Calculated properties

Task: estimate the GGA-PBEsol result for 27R-silicon carbide ((0001) biaxial strain, ε = -0.5%).
Answer: hole mass (harmonic mean over directions) 0.723 m_e, energy relative to the unstrained cell 1.000 meV/atom and mean in-plane stress, positive in tension -3.050 GPa
Experimentally, unstrained SiC (phase not stated) has a hole mass of 1 m_e.